DFT results

AuAl2 [Fm-3m], Be migration by the vacancy mechanism, on Al's site, paired with a vacancy of Al by r2SCAN meta-GGA → QB(Be, TS) from Bader charge analysis 1.20 e, m_Be at the TS 0 μB, transition-state relaxation volume -7.3 Å³, shortest Be-Au interatomic distance at the saddle point 2.46 Å, shortest Be-Al interatomic distance at the saddle point 2.50 Å
h-BN [P63/mmc], Si on B's site, net spin 0 μB at charge +1 and 1 μB at charge 0 by HISS (remark: one vibration describes it poorly; from an extrapolated curve; such values missed their lab check) → Huang–Rhys factor in charge state 0, starting from the geometry of charge state +1 99
baddeleyite-type HfO2, Si_Hf-Si_Hf pair, N↑ − N↓ equivalent to 1 μB at q = +1 and 0 μB at q = 0 by r²SCAN + one-dimensional multiphonon theory with HSE06 coupling (remark: the host also self-traps holes; from an extrapolated curve; such values missed their lab check badly, and real capture can be far faster) → σp (direct multiphonon, 300 K, q = 0) 7.4e-18 cm²
near-interface oxygen vacancy in the Al2O3/In-terminated InP(001) stack, 0.1 Å into the amorphous Al2O3 from interface 1, the upper cation-terminated (001) face of InP against Al2O3, at a site bonded to 1 Al + 2 In by r2SCAN meta-GGA (remark: one site in one model; includes a wider rearrangement of the stack; a charge may be bound only by the small cell; the same calculation in HSE06 missed its lab check) → U_eff (q = -1) 0.30 eV
bare alpha-quartz SiO2 (0001) with a siloxane (Si–O–Si) bridged termination, surface O atom (bonded to 2 Si, and to Al of the adsorbate; 0.1 Å above the adsorbate-free surface's top heavy atom) beside intact adsorbed AlMe2(OiPr), coverage 0.70 × 10¹⁴ cm⁻² by r²SCAN ΔSCF on r²SCAN+rVV10 geometries (remark: its lab check passed, but had no case like this) → binding energy Eb of the oxygen 1s level with respect to the vacuum level of the surface without adsorbates (calibrated to one measured line) 539.02 eV, binding energy offset of the oxygen 1s photoemission peak from the substrate's own peak 0.71 eV, initial-state part of BE(O 1s) − BE(substrate O 1s) 0.85 eV, final-state (screening) contribution to the O 1s binding energy shift from the substrate line -0.14 eV
Fe interstitial in a-Si3N4, averaged over the lowest-energy site in each cell by PBEsol on r²SCAN geometries (remark: not checked against measurements; a learned potential made the glass; the guest binds to a flaw of the glass in some cells) → (2+/+) double donor level above the valence band 0.90 eV
4H-SiC [P63mc], S on C's site next to vanadium (V, which isn't a vacancy) on Si's site, 4H polytype, charge +2, spin 1/2, on the quasi-cubic site of C and the quasi-cubic site of Si, about Cs symmetry, nucleus: C with 3 Si at 1.86 to 1.87 Å and 1 V at 1.95 Å, 1.95 Å from the atom with the most spin, mean of 2 alike by r²SCAN on HSE06 geometries (remark: in a test radical the isotropic part was over 25% off the all-electron value) → A_iso(¹³C) -9.24 MHz, dipolar ¹³C hyperfine coupling constant T (A∥ = a_iso + 2T) 3.24 MHz
t-Hf0.5Zr0.5O2:Ba (P42/nmc) with 3.12% Ba on the cation sublattice and 1.56% charge-compensating V_O on the O sublattice, on a (001) polar-phase template at +1% epitaxial strain, in its own energetically favored orientation, one Zr16Hf15BaO63 quasirandom configuration by HSE06 on r²SCAN+rVV10 geometries (remark: the same calculation in r2SCAN+rVV10 missed its lab check; the tetragonal cell is distorted, and is tetragonal only on average) → total energy relative to the ferroelectric orthorhombic (Pca2_1) film 54.2 meV per formula unit